DFT results

MoMg in Pm-3m, constrained to the TiMg lattice / GGA-PBEsol / calculated energy gap: 0.0 eV
otavite (CdCO3) in R-3c, -1.5% biaxial strain in the (10-10) plane / GGA-PBE / average electron effective mass: 0.57 m0
PbCuPF in P4/mmm / WC / DOS near E_F (about ±0.2 eV): 0.188 states/eV per atom / average Fermi velocity: 10.81 10⁵ m/s / shear modulus (VRH average): 31.51 GPa / Young's modulus E in the Hill approximation: 81.88 GPa / C11: 82.28 GPa / C12: 39.40 GPa
Fe2Co2PtNi in P4mm, biaxially strained by +1.2% in the (001) plane / EAM (force field) / atomic volume: 12 Å^3/atom
InAl3P2As2 in Pmm2, uniaxially strained by -0.8% along [100] / GLLB-SC / directionally averaged hole effective mass (harmonic mean): 0.315 m0
GaAl2BN4 in Pm / PET-OMat-S (machine-learned potential) / ΔH_f: -1.0 eV per atom
TaSiC2 in P3m1, under 6 GPa pressure / GGA-PBEsol / lattice parameter a: 3.183 Å / unit cell dimension c: 16.19 Å / mass density: 8.173 g/cm^3 / mean NN distance: 1.940 Å / smallest first-neighbour distance of silicon: 1.859 Å / maximum first-shell bond length around silicon: 1.947 Å
W3MoS2Se6 in P3m1, +1.6% biaxial strain in the (0001) plane, other dimensions held / GLLB-SC / directionally averaged hole effective mass (harmonic mean): 1.064 m0